Calculated properties

At the r2SCAN on r2SCAN+rVV10 geometries level, an F atom (bonded to Hf of the surface; F-surface Hf 1.99 Å) of reacted NF3 (split into NO (with O from the slab, on O) and 3 × F (on Hf)) on hydroxylated monoclinic HfO2(001), with 7.6 bridging OH per nm² (coverage 0.95 per nm²) (remark: other products may be lower) shows a ground-state Bader charge of F of -0.74 e, a Bader charge of F with the core hole (hole charge included) of 0.01 e and a Bader electrons gained by the adsorbate upon core-hole creation (overestimates the charge transfer) of 0.26.